Computed values

## O vacancy near the SiO₂/Si(001) interface (model 2), 1.4 Å into the Si from interface 1, total charge 0, reaction: Si-Si + HF → Si-F + H-Si
RPBE results
remark: one path at one site in one model; may include a change elsewhere in the stack; not checked against measurements
energy of the reaction-path starting point relative to the neutral site and HF at infinite separation: 0.25 eV
ETS − E(site⁰) − E(HF, gas): 1.62 eV
energy of the final state with respect to the neutral site plus free HF: 0.03 eV

## gas-phase reaction Si(CH3)3(N(CH3)2) + SiH(NH2)3 → SiH(CH3)3 + Si(NH2)3(N(CH3)2), second reactant: a molecular model of a hydride on nitride; surface modeled: silicon nitride
transition-state theory with Eckart tunneling on PBE0-D3(BJ)//ωB97X-D3(BJ) results
remark: not checked against measurements
log10 k_HPL at 100 °C (k in cm³/molecule/s): -30.7
log10 k_HPL at 200 °C (k in cm³/molecule/s): -27.8
log10 k_HPL at 300 °C (k in cm³/molecule/s): -25.9
log10 k_HPL at 400 °C (k in cm³/molecule/s): -24.6

## supported W4 cluster on SiO₂(101) in the α-cristobalite phase (NH₂ density 4.9 nm⁻²), lowest-energy structure found, unreacted with the surface
PBEsol results
remark: the same calculation in r2SCAN+rVV10 missed its lab check; may include a change of the surface itself; rests on an intact structure that is metastable against reacting with the surface; the surface is metastable, as it has a lower form; the flat form isn't level
energy gain per atom on clustering of isolated adatoms (positive if clustering is favorable): 3.86 eV
detachment energy of one atom to an isolated adatom: 5.60 eV
formation energy per metal atom (reference: bulk metal): 4.02 eV
per-atom atomisation energy of the adsorbed cluster into gas-phase atoms, leaving the clean slab: 5.13 eV
binding energy relative to separate adsorbed clusters of 2 and 2 atoms (positive if bound): 5.58 eV

## gas-phase reaction AsH2(OtBu) → AsH + tBuOH
r2SCAN-D4//PBE0-D3(BJ) results
remark: not checked against measurements; the products need a change of spin
ΔH^‡(298 K), single step: 190.9 kJ/mol

## transition state in the aqueous cleavage of the Ti-N bond of Ti(NH2)3-NHTi(NH2)3 (a cluster model of a nitrogen-rich nitride of Ti) by water, 3 further explicit waters, in pure water, hydrolysis; at this point: Ti-N breaks
ωB97M-V/SMD//B3LYP-D4 results
WBI(Ti–N_leaving): 0.06
intrinsic atomic orbital (IAO) charge on the Ti center: 1.27 e
IAO charge q(N) of the leaving atom: -1.03 e

## clean Cu(111) surface, reaction Hf(OtBu)4 → C16H35HfO4* + H* (by C-H scission; Hf(OtBu)4 = tetrakis(tert-butoxo)hafnium) at a full inhibitor layer of pyridine (bound by pyridine → C5H4N* + ½ H2; 4.7 per nm²), less one molecule per cell,, 10 Pa gas pressure, 1.48 nm² cell
transition-state theory on r2SCAN+rVV10 results
remark: not checked against measurements; with estimated vibrations
Arrhenius activation energy for reaction from the adsorbed state (250 °C): 1.52 eV
log10 of the prefactor of the reaction from the adsorbed state in s⁻¹ at 250 °C: 11.6
log10 of the rate constant from the adsorbed state in s⁻¹ at 250 °C: -3.1
log10(k_−1/s⁻¹) for the reverse step at 250 °C: 9.3
log10 of the reaction probability per surface collision at 250 °C: -15.7

## bare, unpassivated NiSi(010) (space group No. 62, Pnma setting, b shortest), C atom (bonded to 2 C and O, and to Ni of the surface) of intact adsorbed acetylacetone (enol), θ = 0.89 nm⁻²
r2SCAN ΔSCF on r2SCAN+rVV10 geometries results
remark: its lab check passed, but had no case like this; the thin slab distorts; the surface is metastable, as it has a lower form
carbon 1s electron binding energy below the Fermi level after calibration against a single experimental peak: 286.22 eV

## Si (space group Fd-3m), N_Si at the (111) CTB, charge state +1
r2SCAN (VASP) results
Bader charge of N at the site nearest the fault plane: -2.1 e
distance from N on the site closest to the fault plane to its nearest Si neighbor: 2.024 angstrom
distance of the N atom from its nominal position when occupying the site nearest the fault plane: 0.02 angstrom
Q_Bader(N), far from the fault: -2.1 e
shortest nearest-neighbour distance d(N–Si) at a site remote from the fault: 2.021 angstrom
distance of the N atom from its ideal site in the bulk-like region far from the fault: 0.00 angstrom

## clean α-Al₂O₃(0001), Ga atom (bonded to 3 C, and to O of the surface) of intact adsorbed GaMe3, θ = 0.73 nm⁻²
PBEsol ΔSCF on r2SCAN+rVV10 geometries results
remark: not checked against measurements; at best metastable, as a reacted form is lower
Ga 2p3/2 XPS chemical shift vs. Ga bonded to 3 C in gas-phase TMGa: -0.54 eV

## amorphous InGaO_x (In/Ga = 1/2), O atom (bonded to 1 In and 2 Ga at 1.83 to 2.15 Å), non-defective cell, melt-quench realization 2
r2SCAN results
remark: such values missed their lab check; a learned potential made the glass
electric quadrupole coupling constant C_Q of the O-17 nucleus: 6.25 MHz
η (EFG): 0.16

## a 4-atom Au cluster on bare Ge(100), with buckled dimers (p(2×2)), lowest form found, unreacted with the surface
HSE06+D3(BJ)//r2SCAN+rVV10 results
remark: the same calculation in r2SCAN+rVV10 missed its lab check; may include a change of the surface itself; rests on an intact structure that is metastable against reacting with the surface; the flat form isn't level
energy gain per atom on clustering of isolated adatoms (positive if clustering is favorable): 0.27 eV

## (10-14) facet of NiCl₂, reaction Ni(PF3)2* + 2 Cl* → Ni vacancy + NiCl2(PF3)2(g) at a top Ni atom (originally bonded to 5 Cl), simulation cell with a 1.44 nm² cross-section parallel to the surface
r2SCAN+rVV10 results
remark: not checked against measurements; another spin state is close in energy
energy to desorb the etch product: 1.98 eV